Task: estimate the r2SCAN result for trigonal HgZnSeTe (P3m1).
Answer: density 6.774 g/cm³, mean distance to the nearest neighbour 2.612 Å, lattice constant a 4.308 Å, lattice constant c 7.206 Å and mean distance from the Se site to its 4 nearest neighbours 2.593 Å

Q: What does rVV10 give for trigonal Al4TeSeS2 (P3m1)?
A: The density is 3.095 g/cm³, the mean distance to the nearest neighbour is 2.469 Å, the lattice constant a is 3.799 Å, the lattice constant c is 16.25 Å and the mean distance from the Al site to its 4 nearest neighbours is 2.501 Å.